Computed values

Calculations on Co2PdFe4 (I4mm) (+0.8% biaxial strain in the (110) plane) with HSE06 hybrid DFT yield a calculated band gap of 0.00 eV. With TASK, we obtain for ZrSiSe4 (I4_1/amd, tetragonal) a calculated smallest direct gap of 1.936 eV.